gaseous Ta(NtBu)(NEt2)2, name: (tert-butylimido)bis(diethylamido)tantalum
functional: G0W0@ωB97X-D3(BJ)//ωB97X-D3(BJ)
remark: not checked against measurements
binding energy of occupied level 25 (counted from the highest, with levels of like energy grouped): 20.7 eV
binding energy of occupied level 26 (counted from the highest, with levels of like energy grouped): 21.8 eV
binding energy of occupied level 27 (counted from the highest, with levels of like energy grouped): 22.0 eV
binding energy of occupied level 28 (counted from the highest, with levels of like energy grouped): 22.8 eV
binding energy of occupied level 29 (counted from the highest, with levels of like energy grouped): 24.3 eV
binding energy of occupied level 30 (counted from the highest, with levels of like energy grouped): 25.8 eV

quartz (silica) (P3$_2$21, No. 154), copper interstitial paired with a zirconium substitutional on silicon (Cu$_{i}$–Zr$_{Si}$), charge +2, spin 1/2, about C1 symmetry, nucleus: Cu with 4 O at 1.88 to 2.28 Å, part of the defect and with the most spin
functional: PBEsol on HSE06 geometries
remark: transition-metal guests' couplings missed their lab check; much of the isotropic part may be the PAW potential's error; the orbital term is left out, and may be large
isotropic ⁶³Cu hyperfine coupling a: 74.3 MHz

reactant complex for protolysis of Pt(acac)2 by CH$_3$CH(CH$_3$)OH in the gas phase, releasing Hacac and leaving Pt(CH$_3$CH(CH$_3$)O)(acac), singlet; Hacac: acetylacetone (enol), acac: acetylacetonate
functional: r²SCAN-D4//ωB97X-D3(BJ)
remark: not checked against measurements
enthalpy at 298 K relative to the separated reactants: -32.8 kJ/mol

a Ge dangling bond (backed by two Si and one Ge) with added NH2 near the interface of SiO2 on relaxed Si0.5Ge0.5(001), 0.9 Å into the Si0.5Ge0.5 from interface 1
functional: HISS
remark: one site in one model; the site was built around H, so may be tight; a lower structure may be missing; not checked against measurements
passivation reaction energy (negative if exothermic) exchanging atoms with N2 molecules and H2 molecules (Fermi level at mid-gap of Si0.5Ge0.5): -1.82 eV
passivation reaction energy (negative if exothermic) from NH3, releasing 1/2 H2 (Fermi level at mid-gap of Si0.5Ge0.5): -0.59 eV

reaction Sc(Me-amd)3* → Sc(Me-amd)2* + Me-amd* on Al/Sc-terminated Al3Sc(111) precovered with 2.0 Me-amd per nm², 2.03 nm² cell, Me-amd: N,N'-dimethylacetamidinate
functional: optB88-vdW//rev-vdW-DF2
remark: the same calculation in rev-vdW-DF2 missed its lab check on clean surfaces' barriers; the layer rearranges into a higher form than its reference, and a lower one may exist
activation barrier from the adsorbed reactant: 0.93 eV

gaseous Y(allyl)3, name: tris(allyl)yttrium
functional: ωB97M-V without VV10//ωB97X-D3(BJ)
remark: not checked against measurements
mean static electronic polarizability: 22.6 Å³

amorphous In-Zn oxide (In:Zn = 2:1), O atom (bonded to 2 In and 1 Zn at 2.04 to 2.12 Å), defect-free, quenched sample 4
functional: r²SCAN with semicore states
remark: such values missed their lab check; a learned potential made the glass; the sign means little, as η is near 1
quadrupole coupling C_Q of ¹⁷O: 5.01 MHz

Zn$_2$SnO$_4$ (P$_{4122}$) doped to 3.1×10²¹ cm⁻³ with Cl on the O sublattice (6.25% of sites), periodic array of neutral dopants, site beside 3 Zn and 1 Sn, at the undoped r2SCAN lattice, no spin-orbit coupling
functional: TASK on r²SCAN geometries
remark: not checked against measurements
number of free electrons per dopant: 1

diamond cubic silicon, niobium substitutional (NbSi), charge +1, Nb relaxed off the site
functional: PBEsol (partly with r²SCAN force constants) + T-matrix
remark: not checked against measurements; from a small supercell, whose images affect the defect strongly
lowest resonant phonon-scattering frequency (sharp or broad, from the scattering phase shifts): 2.8 THz

adsorbate-free cubic-phase TaN(100) with structural distortion, S atom (bonded to 2 H, and to Ta of the surface) of intact adsorbed H2S, coverage 0.65 per nm²
functional: r²SCAN on r²SCAN+rVV10 geometries
remark: the thin slab distorts; the surface is metastable, as it has a lower form; at best metastable, as a reacted form is lower
Bader charge of S (ground state): -0.04 e
Bader charge of S (with the core hole, counting its charge): -0.25 e
adsorbate's gain of Bader electrons with the core hole (which overstates the charge transfer): 0.93

initially clean ZrN(100) after adsorption of 19.1 F atoms per nm², reaction F(g) → F(surface), 0.84 nm² cell
functional: r²SCAN+rVV10
remark: not checked against measurements; a rebuilt layer, which a real surface needn't reach; the slab may be too thin
mean reaction energy (from zero up to this coverage): -5.45 eV

substitutional Sn on the Si site at the Si-terminated CoSi$_2$(111)/Ru(0001) coincidence interface, one solute atom per 0.86 nm², matched at 7:13 surface cells, rotated by 5.2°, Ru strained by 2% and 2%
functional: r2SCAN meta-GGA
remark: not checked against measurements; an idealized interface, with no sites tried inside the Ru
segregation energy from a substitutional site in bulk CoSi2 (negative if bound) (most stable site): -0.48 eV